First-principles data

Compound & Symmetry & Case & Method & Remark & Effective mass of electrons [m₀] & lab value \\
\hline
Pb₈SSe₇ & Amm2 & - & DFT-PBE & - & 0.16 & - \\
paraelectric lithium niobate & - & - & optB88-vdW & - & 0.57 & - \\
orthorhombic tridymite (silica) & C222₁ & - & GLLB-SC & - & 0.59 & SiO2 (amorphous): electron mass = 0.5 m_e (film, tunnelling effective mass, thermally grown thin oxide, Fowler-Nordheim tunnelling) \\
MgCd₃Zn₂S₆ & P3m1 & (0001)-plane biaxial strain: -1% & DFT-PBE & - & 0.16 & - \\
B₄P₃N & P4̄3m & - & DFT-r2SCAN & - & 0.44 & - \\
SnGeSi₂O₈ & Pmmm & - & DFT-PBE & - & 0.28 & - \\
Ge₆SeTe₅ & Cm & (001)-plane biaxial strain: -2% & SCAN & - & 0.21 & - \\
Ba₃SrTa₂O₉ & P3̄m1 & (112̄0)-plane biaxial strain: +1% & DFT-PBEsol & - & 0.69 & - \\
CaAl2SnO6 & R32 & at 5 GPa & vdW-DF-cx & - & 0.32 & - \\
P-gold(I) bromide & - & (001)-plane biaxial strain: -2.4% & DFT (LDA) & - & 0.57 & - \\
Sc5Al2N7 & R-3m & on the lattice of Sc5Ga2N7 & DFT-PBE & - & 0.32 & - \\
CaMnO3 & I4/mcm & - & DFT-PBEsol & doubtful & 0.38 & - \\